formula & space group & functional & mean distance between the vanadium site and the 5 closest atoms [Å] \\
\hline
V$_{2}$O$_{5}$ (vanadium(V) oxide) & No. 12 & DFT-PBEsol & 1.825 \\